Computed values

the reaction Ru(tmm)(CO)3* → Ru(CH2C(CH)CH2)(CO)3* + H* on Al-terminated RuAl(100) precovered with 16.1 H per nm² (1.61 nm² cell, tmm: trimethylenemethane) was studied in harmonic transition-state theory on optB88-vdW//rev-vdW-DF2 (remark: the same calculation in rev-vdW-DF2 missed its lab check on clean surfaces' barriers; any barrier to entering the layer is left out; may be too fast, as any rise to the separated fragments isn't counted), where its log10(reaction probability per collision from the gas) at 300 °C, site blocking by the layer ignored equals 0.0.
the reaction (CH3)2NNH2* → N(CH3)2* + NH2* on Mo(110) precovered with 8.0 Cl per nm² (1.12 nm² cell) was studied in harmonic transition-state theory on rev-vdW-DF2 (remark: this method missed its lab check on clean surfaces' barriers; the barrier may be too high, as the path starts above the reactants' lowest state; the layer rearranges into a higher form than its reference, and a lower one may exist; may be too fast, as any rise to the separated fragments isn't counted), where its log10(reaction probability per collision from the gas) at 300 °C, site blocking by the layer ignored equals -8.7.
the reaction NiCp(NO)* → Ni(cyclo[CCHCHCHCH])(NO)* + H* on Al/Ni-terminated NiAl(110) precovered with 4.3 C2H5 per nm² (0.94 nm² cell) was studied in harmonic transition-state theory on optB88-vdW//rev-vdW-DF2 (remark: the same calculation in rev-vdW-DF2 missed its lab check on clean surfaces' barriers; the barrier may be too high, as the path starts above the reactants' lowest state; the layer rearranges into a higher form than its reference, and a lower one may exist; may be too fast, as any rise to the separated fragments isn't counted), where its log10(reaction probability per collision from the gas) at 300 °C, site blocking by the layer ignored equals -6.6.
Within harmonic transition-state theory on RPBE//rev-vdW-DF2, *HCHO → *CH2 + *O on Ir(111) predosed with chlorine to 7.8 atoms nm⁻² (1.03 nm² cell) (remark: the barrier may be too high, as the path starts above the reactants' lowest state; the search may have missed a lower arrangement of the layer; a lower path, on which other bonds change too, may exist) is found to have a log10(reaction probability per collision from the gas) at 300 °C, site blocking by the layer ignored of -31.7.
Within harmonic transition-state theory on RPBE//rev-vdW-DF2, Al(C2H5)3* → Al(C2H5)2* + C2H5* on Al-terminated Al3Ta(110) with 7.2 CH3 nm⁻² preadsorbed (1.4 nm² cell) (remark: the layer has a lower arrangement that the search missed; only an estimate, as no saddle converged; may be too fast, as any rise to the separated fragments isn't counted) is found to have a log10(reaction probability per collision from the gas) at 300 °C, site blocking by the layer ignored of -38.2.
CH3CH(CH3)OH(ads) → CH3CH(CH3)O(ads) + H(ads) on Ru(0001) at a PF3 precoverage of 2.9 nm⁻² (1.02 nm² cell) was studied in harmonic transition-state theory on RPBE//rev-vdW-DF2 (remark: any barrier to entering the layer is left out; may be too fast, as any rise to the separated fragments isn't counted), where its log10(reaction probability per collision from the gas) at 300 °C, site blocking by the layer ignored equals -11.0.
the reaction Si3H8* → SiH3SiHSiH3* + H* on Si-terminated tetragonal WSi2(112) precovered with 14.5 F per nm² (1.24 nm² cell) was studied in harmonic transition-state theory on rev-vdW-DF2 (remark: this method missed its lab check on clean surfaces' barriers; the layer has a lower arrangement that the search missed; the surface itself rearranges; counts from the reactant's rearranged layer; the top may be too high, as its layer is in a higher form than the reactant's; may include a further rebuilding of the surface), where its log10(reaction probability per collision from the gas) at 300 °C, site blocking by the layer ignored equals -7.9.
bond cleavage in CH3CH(CH3)OH* yielding CH3C(CH3)OH* and H* on the (111) facet of Rh after preadsorption of 1.9 C5H4Et per nm² (1.57 nm² cell) was studied in harmonic transition-state theory on r²SCAN+rVV10//rev-vdW-DF2 (remark: the same calculation in rev-vdW-DF2 missed its lab check on clean surfaces' barriers; any barrier to entering the layer is left out; the slab's lower magnetic state isn't used; may be too fast, as any rise to the separated fragments isn't counted), where its log10(reaction probability per collision from the gas) at 300 °C, site blocking by the layer ignored equals -2.8.